Computed values

| Crystal | Symmetry | Case | Functional | Remark | Result |
|---|---|---|---|---|---|
| bromoform (CHBr3) | P63, no. 173 | - | LDA | doubtful | hole effective mass m_h* harmonically averaged over directions 1.908 m0 |
| Ge2N2O | Imm2, no. 44 | +2% (100) biaxial strain, out-of-plane dimension fixed | PBEsol | - | hole effective mass m_h* harmonically averaged over directions 1.298 m0; energy relative to the unstrained structure 5.607 meV per atom; avg. in-plane stress (+ = tension) 3.523 GPa |
| ZnSn3O4 (zinc tin oxide) | I4mm, no. 107 | - | r2SCAN+D3(BJ) | - | hole effective mass m_h* harmonically averaged over directions 1.010 m0 |
| fergusonite LaNbO4 | C2/c | +1.5% shear strain between [100] and [010] | r2SCAN+D3(BJ)-ATM+SOC | - | hole effective mass m_h* harmonically averaged over directions 1.841 m0 |
| BaScAgSe3 (barium scandium silver selenide) | P21/m, no. 11 | - | WC | - | hole effective mass m_h* harmonically averaged over directions 0.437 m0 |
| B2H12N2Si2 | P21/c, no. 14 | - | r2SCAN | - | hole effective mass m_h* harmonically averaged over directions 2.559 m0 |
| KMgBiF6 (potassium magnesium bismuth fluoride) | P312, no. 149 | under 3 GPa | rSCAN | - | hole effective mass m_h* harmonically averaged over directions 4.051 m0 |
| zirconium disulfide | P63mc, no. 186 | ε_biax = +1% in the (0001) plane | r2SCAN+D3(BJ) | - | hole effective mass m_h* harmonically averaged over directions 0.872 m0; energy relative to the unstrained structure 2.219 meV per atom; avg. in-plane stress (+ = tension) 1.597 GPa |
| ruthenium tetroxide | C2/c, no. 15 | -3% (100) biaxial strain, out-of-plane dimension fixed | vdW-DF | doubtful | hole effective mass m_h* harmonically averaged over directions 2.241 m0 |
| zinc cyanamide | R-3m, no. 166 | - | r2SCAN+rVV10 | doubtful | hole effective mass m_h* harmonically averaged over directions 0.874 m0 |
| ordered Ba0.5Sr0.5Cl2 | P4/mmm, no. 123 | ε_biax = +1.6% in the (110) plane | r2SCAN | - | hole effective mass m_h* harmonically averaged over directions 1.149 m0; energy relative to the unstrained structure 3.098 meV per atom; avg. in-plane stress (+ = tension) 1.101 GPa |
| orthorhombic-II hafnium oxide | - | +3% (001) biaxial strain, out-of-plane dimension fixed | r2SCAN | - | hole effective mass m_h* harmonically averaged over directions 0.957 m0; energy relative to the unstrained structure 29.66 meV per atom; avg. in-plane stress (+ = tension) 15.43 GPa |
| Ag4ZrTe4 (silver zirconium telluride) | I-42m, no. 121 | - | PBEsol | - | hole effective mass m_h* harmonically averaged over directions 0.748 m0 |
| K2LiGaF6 | Fm-3m | at 2.5 GPa | PBEsol | doubtful | hole effective mass m_h* harmonically averaged over directions 2.514 m0 |
| LaAlTiO5 | C2/c | +3% biaxial strain in the (001) plane, other dimensions held | r2SCAN | doubtful | hole effective mass m_h* harmonically averaged over directions 4.091 m0 |
| CsO5P2Rb | P1, no. 1 | - | MS-PBEl | doubtful | hole effective mass m_h* harmonically averaged over directions 6.382 m0 |